First-principles data

Rb4LaSb3O8 (P3m1), no spin | r²SCAN | crystallographic density Dx 4.75 g cm⁻³ | atomisation energy per atom 4.32 eV per atom
Er₃Mg₄ (I4/mmm) | r²SCAN | crystallographic density Dx 5.46 g cm⁻³ | energy relative to competing phases 17 meV atom⁻¹ | N(EF) 0.80 per eV per atom
Pd7Cd4Ga6 (Im-3m) | r²SCAN | crystallographic density Dx 9.50 g cm⁻³ | energy relative to competing phases 92 meV atom⁻¹ | atomisation energy per atom 3.38 eV per atom | N(EF) 0.39 per eV per atom
aluminate sodalite Ca₄Al₆O₁₂S | r²SCAN | crystallographic density Dx 2.47 g cm⁻³ | energy relative to competing phases 11 meV atom⁻¹ | atomisation energy per atom 6.15 eV per atom
Rb2MoO4 (Pnma) | r2SCAN+rVV10 | crystallographic density Dx 3.99 g cm⁻³ | energy relative to competing phases 7 meV atom⁻¹ | atomisation energy per atom 5.01 eV per atom [experimental value: density 3.831 g/cm³ (II, orthorhombic, Pmcn setting, X-ray powder diffraction)]
CsCuSe4 (P212121) | r²SCAN | crystallographic density Dx 4.69 g cm⁻³ | energy relative to competing phases -6 meV atom⁻¹ | atomisation energy per atom 2.96 eV per atom
AgAsSe (Pnma) | r2SCAN+rVV10 | crystallographic density Dx 5.78 g cm⁻³ | energy relative to competing phases 48 meV atom⁻¹ | atomisation energy per atom 3.04 eV per atom | N(EF) 0.08 per eV per atom
Sc₂Pt₅Ga (Pbam) | r²SCAN | crystallographic density Dx 14.89 g cm⁻³ | energy relative to competing phases 4 meV atom⁻¹ | atomisation energy per atom 6.01 eV per atom | N(EF) 0.52 per eV per atom
Sr2P2Se6 (P21/c) | r2SCAN+rVV10 | crystallographic density Dx 4.42 g cm⁻³ | energy relative to competing phases -152 meV atom⁻¹ | atomisation energy per atom 3.86 eV per atom
KYSiS₄ (P2₁) | r²SCAN | crystallographic density Dx 2.72 g cm⁻³ | energy relative to competing phases -37 meV atom⁻¹ | atomisation energy per atom 4.70 eV per atom
CdZn₂O₃ (Cmc2₁) | r2SCAN+rVV10 | crystallographic density Dx 6.21 g cm⁻³ | energy relative to competing phases 35 meV atom⁻¹ | atomisation energy per atom 3.72 eV per atom
LaIr₄Ge₆ (I4̄2m) | r²SCAN | crystallographic density Dx 11.15 g cm⁻³ | energy relative to competing phases 31 meV atom⁻¹ | atomisation energy per atom 5.58 eV per atom | N(EF) 0.21 per eV per atom
Zn3Al2Te6 (C2) | r2SCAN+rVV10 | crystallographic density Dx 5.19 g cm⁻³ | energy relative to competing phases 10 meV atom⁻¹ | atomisation energy per atom 3.04 eV per atom
Sr₁₆Al₂₄O₄₈Se₃I (F4̄3m) | r²SCAN | crystallographic density Dx 3.23 g cm⁻³ | energy relative to competing phases 6 meV atom⁻¹ | atomisation energy per atom 6.05 eV per atom | N(EF) 0.04 per eV per atom
ZrVGe (I4/mmm) | r2SCAN+rVV10 | crystallographic density Dx 7.00 g cm⁻³ | energy relative to competing phases -83 meV atom⁻¹ | atomisation energy per atom 5.77 eV per atom | N(EF) 0.34 per eV per atom
NaNb₁₅N₁₆ (Fmm2) | r²SCAN | crystallographic density Dx 7.99 g cm⁻³ | energy relative to competing phases 44 meV atom⁻¹ | atomisation energy per atom 6.70 eV per atom | N(EF) 0.25 per eV per atom
Cs16Ag8YSc7Br48 (Fm-3m) | HSEsol | crystallographic density Dx 4.60 g cm⁻³ | energy relative to competing phases 4 meV atom⁻¹
Mg16Sn15GeO48 (R3) | r2SCANh | crystallographic density Dx 5.64 g cm⁻³ | energy relative to competing phases 18 meV atom⁻¹
Ta7V6 (R-3m) | r²SCAN | crystallographic density Dx 12.56 g cm⁻³ | energy relative to competing phases 38 meV atom⁻¹ | atomisation energy per atom 6.50 eV per atom | N(EF) 1.09 per eV per atom
Pb₃Fe₂Te₂O₁₂ (Cc) | r2SCAN+U | crystallographic density Dx 7.60 g cm⁻³ | energy relative to competing phases -10 meV atom⁻¹
TiWC₂ (R3̄m) | r²SCAN | crystallographic density Dx 10.42 g cm⁻³ | energy relative to competing phases 110 meV atom⁻¹ | atomisation energy per atom 7.47 eV per atom | N(EF) 0.29 per eV per atom
InAsSe (Cmcm) | r2SCAN+rVV10 | crystallographic density Dx 5.14 g cm⁻³ | energy relative to competing phases 183 meV atom⁻¹ | atomisation energy per atom 3.07 eV per atom | N(EF) 0.18 per eV per atom
Ca3Se2S (Immm) | r²SCAN | crystallographic density Dx 3.42 g cm⁻³ | energy relative to competing phases 8 meV atom⁻¹ | atomisation energy per atom 4.74 eV per atom
Y4As3 (R-3m) | r²SCAN | crystallographic density Dx 5.13 g cm⁻³ | energy relative to competing phases 50 meV atom⁻¹ | atomisation energy per atom 5.09 eV per atom | N(EF) 0.39 per eV per atom